Calculated properties

crystal, case, functional, shortest center-to-ligand Nb-Cl distance [Å], longest Nb(center)–Cl(ligand) distance [Å], Nb-O internuclear distance [Å], minimum Cl-Nb-Cl angle [°], maximum Cl-Nb-Cl angle [°], narrowest Cl–Nb–O angle [°]
gaseous NbCl4(OSiMe3)⁻, "doublet, anion of: tetrachloro(trimethylsiloxo)niobium", ωB97X-D3(BJ), 2.353, 2.439, 1.851, 88, 174, 92